Calculations on a Ga atom (bonded to 4 O; to 5 O without the defect; 3.94 Å from the defect) at an O vacancy holding one H (charge +1; as H on metal; the missing O was bonded to 1 Ga and 3 Zn; nearest metals Zn at 2.0 Å, Zn at 2.0 Å, Ga at 2.1 Å, Zn at 2.1 Å and Ga at 3.2 Å) in a-GaZnO (Ga:Zn = 1:1) with r2SCAN (remark: not checked against measurements; a learned potential made the glass; without the cell's charged background, about 0.2 eV higher per unit of positive charge; with the core hole its sign may differ) yield a Ga 1s XPS binding energy shift (initial-state approximation) referenced to the mean of all Ga sites in the defect-free film of 0.38 eV and an initial-state chemical shift of the Ga 1s XPS binding energy from the same atom's defect-free value of 0.41 eV.
Calculations on a Ga atom (neighbours O at 1.88, 1.89, 2.02 and 2.06 Å; H at 1.66 Å; nearest metal Zn at 3.04 Å; 1.66 Å from the defect) at interstitial H (charge -1; as H on metal; nearest metals Ga at 1.7 Å, Ga at 1.8 Å, Ga at 2.6 Å, Zn at 2.7 Å and In at 3.1 Å) in amorphous mixed oxide of indium, gallium and zinc in the atomic proportions 1:4:1 with r2SCAN (remark: not checked against measurements; a learned potential made the glass; usually not the lowest form at this charge; without the cell's charged background, about 0.2 eV higher per unit of positive charge; with the core hole its sign may differ) yield a Ga 1s XPS binding energy shift (initial-state approximation) referenced to the mean of all Ga sites in the defect-free film of 0.22 eV and an initial-state chemical shift of the Ga 1s XPS binding energy from the same atom's defect-free value of 0.06 eV.
With r2SCAN, we obtain for a Ga atom (bonded to 4 O; 2.82 Å from the defect) at interstitial H (charge -1; as a hydroxyl; nearest metals Ga at 2.3 Å, Ga at 2.8 Å, Ga at 2.8 Å, Ga at 2.8 Å and Ga at 3.2 Å) in a-InGaO (In:Ga = 1:5) (remark: not checked against measurements; a learned potential made the glass; the structure isn't a minimum in HSE06; metals trap two of the electrons, and in HSE06 such forms are almost never as stable as charge +1; without the cell's charged background, about 0.2 eV higher per unit of positive charge; with the core hole its sign may differ) a Ga 1s XPS binding energy shift (initial-state approximation) referenced to the mean of all Ga sites in the defect-free film of -0.21 eV and an initial-state chemical shift of the Ga 1s XPS binding energy from the same atom's defect-free value of -0.07 eV.
Calculations on a Ga atom (bonded to 4 O; to 5 O without the defect; 2.54 Å from the defect) at an O vacancy with one H 2.3 Å away (charge -1; as H on metal; the missing O was bonded to 1 In, 2 Ga and 1 Zn; the metals nearest to the vacant site are Ga at 1.6 Å, In at 1.7 Å, Ga at 2.5 Å, Zn at 2.6 Å and In at 3.7 Å) in amorphous mixed oxide of indium, gallium and zinc in the atomic proportions 1:2:1 with r2SCAN (remark: not checked against measurements; a learned potential made the glass; metals trap two of the electrons, and in HSE06 such forms are almost never as stable as charge +1; without the cell's charged background, about 0.2 eV higher per unit of positive charge; with the core hole its sign may differ) yield a Ga 1s XPS binding energy shift (initial-state approximation) referenced to the mean of all Ga sites in the defect-free film of 0.01 eV and an initial-state chemical shift of the Ga 1s XPS binding energy from the same atom's defect-free value of -0.10 eV.
Calculations on a Ga atom (with a share of the trapped electrons; neighbours O at 1.87, 1.89 and 1.91 Å; nearest metal Ga at 2.53 Å; 2.46 Å from the defect) at interstitial H (charge -1; as a hydroxyl; nearest metals Ga at 2.5 Å, Ga at 2.6 Å, In at 2.6 Å, Ga at 2.8 Å and In at 2.8 Å) in amorphous In-Ga oxide (In:Ga = 1:2) with r2SCAN (remark: not checked against measurements; a learned potential made the glass; metals trap two of the electrons, and in HSE06 such forms are almost never as stable as charge +1; includes a lasting rearrangement of the glass; without the cell's charged background, about 0.2 eV higher per unit of positive charge; with the core hole its sign may differ) yield a Ga 1s XPS binding energy shift (initial-state approximation) referenced to the mean of all Ga sites in the defect-free film of -0.05 eV and an initial-state chemical shift of the Ga 1s XPS binding energy from the same atom's defect-free value of 0.05 eV.
With r2SCAN, we obtain for a Ga atom (bonded to 4 O; 3.86 Å from the defect) at an O vacancy holding two H (charge +2; as one H on metal and a hydroxyl; the missing O was bonded to 2 In and 2 Zn; nearest metals Zn at 1.9 Å, In at 2.2 Å, In at 2.5 Å, Zn at 2.6 Å and Ga at 3.3 Å) in amorphous mixed oxide of indium, gallium and zinc in the atomic proportions 1:1:2 (remark: not checked against measurements; a learned potential made the glass; without the cell's charged background, about 0.2 eV higher per unit of positive charge; with the core hole its sign may differ) a Ga 1s XPS binding energy shift (initial-state approximation) referenced to the mean of all Ga sites in the defect-free film of 0.07 eV and an initial-state chemical shift of the Ga 1s XPS binding energy from the same atom's defect-free value of 0.13 eV.
Calculations on a Ga atom (bonded to 5 O; 3.81 Å from the defect) at an O vacancy holding one H (charge +1; as H on metal; the missing O was bonded to 4 In; nearest metals In at 2.0 Å, In at 2.2 Å, In at 2.3 Å, In at 2.6 Å and In at 3.6 Å) in a-InGaO (In:Ga = 2:1) with r2SCAN (remark: not checked against measurements; a learned potential made the glass; without the cell's charged background, about 0.2 eV higher per unit of positive charge; with the core hole its sign may differ) yield a Ga 1s XPS binding energy shift (initial-state approximation) referenced to the mean of all Ga sites in the defect-free film of -0.13 eV and an initial-state chemical shift of the Ga 1s XPS binding energy from the same atom's defect-free value of 0.08 eV.
Calculations on a Ga atom (bonded to 4 O; 3.01 Å from the defect) at an O vacancy with one H 3.9 Å away (charge -1; as H on metal; the missing O was bonded to 2 Ga and 2 Zn; the metals nearest to the vacant site are Ga at 1.4 Å, Ga at 1.7 Å, Ga at 2.1 Å, Ga at 3.0 Å and Ga at 3.6 Å) in a-GaZnO (Ga:Zn = 5:1) with r2SCAN (remark: not checked against measurements; a learned potential made the glass; metals trap two of the electrons; without the cell's charged background, about 0.2 eV higher per unit of positive charge; with the core hole its sign may differ) yield a Ga 1s XPS binding energy shift (initial-state approximation) referenced to the mean of all Ga sites in the defect-free film of 0.31 eV and an initial-state chemical shift of the Ga 1s XPS binding energy from the same atom's defect-free value of -0.08 eV.
Calculations on a Ga atom (bonded to 4 O and 1 H; to 4 O without the defect; 1.75 Å from the defect) at an O vacancy with one H 3.6 Å away (charge -1; as H on metal; the missing O was bonded to 2 Ga and 1 Zn; the metals nearest to the vacant site are Ga at 1.5 Å, Ga at 1.6 Å, Zn at 2.1 Å, Ga at 3.2 Å and Ga at 3.2 Å) in a-GaZnO (Ga:Zn = 2:1) with r2SCAN (remark: not checked against measurements; a learned potential made the glass; metals trap two of the electrons; includes a lasting rearrangement of the glass; without the cell's charged background, about 0.2 eV higher per unit of positive charge; with the core hole its sign may differ) yield a Ga 1s XPS binding energy shift (initial-state approximation) referenced to the mean of all Ga sites in the defect-free film of -0.06 eV and an initial-state chemical shift of the Ga 1s XPS binding energy from the same atom's defect-free value of 0.26 eV.
With r2SCAN, we obtain for a Ga atom (bonded to 4 O; 3.47 Å from the defect) at interstitial H (charge +1; as a hydroxyl; nearest metals Zn at 2.5 Å, Ga at 2.5 Å, Zn at 2.5 Å, In at 2.7 Å and In at 2.7 Å) in amorphous mixed oxide of indium, gallium and zinc in the atomic proportions 2:1:2 (remark: not checked against measurements; a learned potential made the glass; includes a lasting rearrangement of the glass; without the cell's charged background, about 0.2 eV higher per unit of positive charge; with the core hole its sign may differ) a Ga 1s XPS binding energy shift (initial-state approximation) referenced to the mean of all Ga sites in the defect-free film of -0.13 eV and an initial-state chemical shift of the Ga 1s XPS binding energy from the same atom's defect-free value of -0.21 eV.
With r2SCAN, we obtain for a Ga atom (with a share of the trapped electrons; neighbours O at 1.88, 2.06, 2.07 and 2.12 Å; nearest metal Zn at 2.47 Å; 1.58 Å from the defect) at an O vacancy (charge 0; the missing O was bonded to 1 Ga and 2 Zn; nearest metals Zn at 1.3 Å, Ga at 1.6 Å, Zn at 2.2 Å, Zn at 3.4 Å and Ga at 3.4 Å) in a-GaZnO (Ga:Zn = 1:2) (remark: not checked against measurements; a learned potential made the glass; with the core hole its sign may differ) a Ga 1s XPS binding energy shift (initial-state approximation) referenced to the mean of all Ga sites in the defect-free film of 0.25 eV and an initial-state chemical shift of the Ga 1s XPS binding energy from the same atom's defect-free value of 0.42 eV.
With r2SCAN, we obtain for a Ga atom (with a share of the trapped electrons; neighbours O at 1.86, 1.90, 1.99 and 2.11 Å; nearest metal In at 2.65 Å; 3.57 Å from the defect) at interstitial H (charge -1; as a hydroxyl; nearest metals Zn at 2.6 Å, Zn at 2.6 Å, Zn at 2.6 Å, Ga at 2.7 Å and Zn at 2.7 Å) in amorphous mixed oxide of indium, gallium and zinc in the atomic proportions 1:3:6 (remark: not checked against measurements; a learned potential made the glass; metals trap two of the electrons, and in HSE06 such forms are almost never as stable as charge +1; includes a lasting rearrangement of the glass; without the cell's charged background, about 0.2 eV higher per unit of positive charge; with the core hole its sign may differ) a Ga 1s XPS binding energy shift (initial-state approximation) referenced to the mean of all Ga sites in the defect-free film of 0.04 eV and an initial-state chemical shift of the Ga 1s XPS binding energy from the same atom's defect-free value of 0.11 eV.
Calculations on a Ga atom (bonded to 5 O; 3.38 Å from the defect) at an O vacancy with one H 2.9 Å away (charge -1; as H on metal; the missing O was bonded to 2 In, 1 Ga and 1 Zn; the metals nearest to the vacant site are Ga at 1.4 Å, In at 2.0 Å, In at 2.2 Å, Zn at 2.4 Å and Ga at 3.2 Å) in amorphous mixed oxide of indium, gallium and zinc in the atomic proportions 3:1:1 with r2SCAN (remark: not checked against measurements; a learned potential made the glass; the structure isn't a minimum in HSE06; it may ionize in a larger cell; metals trap two of the electrons, and in HSE06 such forms are almost never as stable as charge +1; without the cell's charged background, about 0.2 eV higher per unit of positive charge; with the core hole its sign may differ) yield a Ga 1s XPS binding energy shift (initial-state approximation) referenced to the mean of all Ga sites in the defect-free film of 0.03 eV and an initial-state chemical shift of the Ga 1s XPS binding energy from the same atom's defect-free value of 0.04 eV.
With r2SCAN, we obtain for a Ga atom (with a share of the trapped electrons; neighbours O at 1.89, 1.95 and 2.00 Å; nearest metal Ga at 2.48 Å; 1.83 Å from the defect) at an O vacancy holding one H (charge -1; as H on metal; the missing O was bonded to 3 Ga; nearest metals Ga at 1.5 Å, Ga at 1.8 Å, Ga at 2.2 Å, Ga at 3.3 Å and Ga at 3.4 Å) in Ga₂O₃ in the amorphous state (remark: not checked against measurements; a learned potential made the glass; metals trap two of the electrons; without the cell's charged background, about 0.2 eV higher per unit of positive charge; with the core hole its sign may differ) a Ga 1s XPS binding energy shift (initial-state approximation) referenced to the mean of all Ga sites in the defect-free film of -0.19 eV and an initial-state chemical shift of the Ga 1s XPS binding energy from the same atom's defect-free value of -0.45 eV.
Calculations on a Ga atom (bonded to 4 O; 2.26 Å from the defect) at interstitial H (charge -1; as H on metal; nearest metals Ga at 1.6 Å, Ga at 2.3 Å, Ga at 2.5 Å, Ga at 2.7 Å and Ga at 3.0 Å) in amorphous mixed oxide of indium, gallium and zinc in the atomic proportions 2:3:1 with r2SCAN (remark: not checked against measurements; a learned potential made the glass; usually not the lowest form at this charge; without the cell's charged background, about 0.2 eV higher per unit of positive charge; with the core hole its sign may differ) yield a Ga 1s XPS binding energy shift (initial-state approximation) referenced to the mean of all Ga sites in the defect-free film of -0.27 eV and an initial-state chemical shift of the Ga 1s XPS binding energy from the same atom's defect-free value of -0.10 eV.
With r2SCAN, we obtain for a Ga atom (bonded to 4 O; to 6 O without the defect; 2.49 Å from the defect) at an O vacancy holding one H (charge +1; as H on metal; the missing O was bonded to 3 In and 1 Ga; nearest metals In at 2.0 Å, In at 2.4 Å, Ga at 2.5 Å, In at 2.6 Å and In at 2.8 Å) in a-InGaO (In:Ga = 3:1) (remark: not checked against measurements; a learned potential made the glass; includes a lasting rearrangement of the glass; without the cell's charged background, about 0.2 eV higher per unit of positive charge; with the core hole its sign may differ) a Ga 1s XPS binding energy shift (initial-state approximation) referenced to the mean of all Ga sites in the defect-free film of 0.18 eV and an initial-state chemical shift of the Ga 1s XPS binding energy from the same atom's defect-free value of 0.16 eV.
With r2SCAN, we obtain for a Ga atom (neighbours O at 1.83, 1.84, 1.86 and 1.87 Å; nearest metal In at 3.21 Å) in amorphous mixed oxide of indium, gallium and zinc in the atomic proportions 10:1:1 (defect-free, quenched sample 7) (remark: not checked against measurements; a learned potential made the glass) a Ga 1s XPS binding energy shift (initial-state approximation) referenced to the mean of all Ga sites in the defect-free film of -0.12 eV.
With r2SCAN, we obtain for a Ga atom (bonded to 4 O; 3.29 Å from the defect) at an O vacancy holding one H (charge +1; as H on metal; the missing O was bonded to 2 In and 2 Zn; nearest metals Zn at 2.0 Å, In at 2.1 Å, In at 2.1 Å, Ga at 3.7 Å and Ga at 3.7 Å) in amorphous mixed oxide of indium, gallium and zinc in the atomic proportions 5:1:6 (remark: not checked against measurements; a learned potential made the glass; includes a lasting rearrangement of the glass; without the cell's charged background, about 0.2 eV higher per unit of positive charge; with the core hole its sign may differ) a Ga 1s XPS binding energy shift (initial-state approximation) referenced to the mean of all Ga sites in the defect-free film of 0.21 eV and an initial-state chemical shift of the Ga 1s XPS binding energy from the same atom's defect-free value of -0.18 eV.
With r2SCAN, we obtain for a Ga atom (bonded to 4 O; 3.66 Å from the defect) at interstitial H (charge +1; as a hydroxyl; nearest metals Zn at 2.4 Å, Ga at 2.5 Å, Zn at 2.5 Å, In at 2.9 Å and In at 3.1 Å) in amorphous mixed oxide of indium, gallium and zinc in the atomic proportions 3:2:1 (remark: not checked against measurements; a learned potential made the glass; without the cell's charged background, about 0.2 eV higher per unit of positive charge; with the core hole its sign may differ) a Ga 1s XPS binding energy shift (initial-state approximation) referenced to the mean of all Ga sites in the defect-free film of -0.10 eV and an initial-state chemical shift of the Ga 1s XPS binding energy from the same atom's defect-free value of -0.07 eV.
With r2SCAN, we obtain for a Ga atom (bonded to 5 O; to 4 O without the defect; 3.79 Å from the defect) at an O vacancy holding two H (charge +2; as one H on metal and a hydroxyl; the missing O was bonded to 2 In and 2 Zn; nearest metals In at 2.1 Å, In at 2.1 Å, Zn at 2.2 Å, Zn at 2.5 Å and Ga at 3.4 Å) in non-crystalline InGaZnO₄ formed by cooling at 3 kelvin per picosecond (remark: not checked against measurements; a learned potential made the glass; without the cell's charged background, about 0.2 eV higher per unit of positive charge; with the core hole its sign may differ) a Ga 1s XPS binding energy shift (initial-state approximation) referenced to the mean of all Ga sites in the defect-free film of -0.04 eV and an initial-state chemical shift of the Ga 1s XPS binding energy from the same atom's defect-free value of 0.21 eV.
With r2SCAN, we obtain for a Ga atom (bonded to 4 O; 3.04 Å from the defect) at an O vacancy holding one H (charge +1; as H on metal; the missing O was bonded to 2 In and 2 Zn; nearest metals In at 1.9 Å, Zn at 2.0 Å, Zn at 2.2 Å, In at 3.0 Å and Ga at 3.0 Å) in amorphous mixed oxide of indium, gallium and zinc in the atomic proportions 1:1:4 (remark: not checked against measurements; a learned potential made the glass; without the cell's charged background, about 0.2 eV higher per unit of positive charge; with the core hole its sign may differ) a Ga 1s XPS binding energy shift (initial-state approximation) referenced to the mean of all Ga sites in the defect-free film of 0.62 eV and an initial-state chemical shift of the Ga 1s XPS binding energy from the same atom's defect-free value of 0.67 eV.